Computed values

At the r²SCAN level, Pd$_{7}$Sr (space group Fm-3m) (same cell size and shape as CaPd$_{7}$) shows a density of states within about 0.2 eV of the Fermi level of 1.259 states/eV per atom.